Simulation summary

orthorhombic Cs2AuClF8 (Immm, No. 71); HSE; computed minimum direct band gap: 4.73 eV